* Fe3 In1 Rh4 (P4/mmm, No. 123): r2SCAN meta-GGA Vzz(Rh) 0.89 ×10²¹ V/m², EFG asymmetry parameter η at the Rh site 0.58, Vzz(In) 0.48 ×10²¹ V/m², EFG asymmetry parameter η at the In site 0.00, modulus of the indium nuclear quadrupole coupling e²Qq/h 8.92 MHz, highest-frequency In NQR line 1.49 MHz
* C18H16B2F8N4 (P-1): r2SCAN+rVV10 Vzz(B) -0.167 ×10²¹ V/m², EFG asymmetry parameter η at the B site 0.73, modulus of the boron nuclear quadrupole coupling e²Qq/h 0.164 MHz, highest-frequency B NQR line 0.089 MHz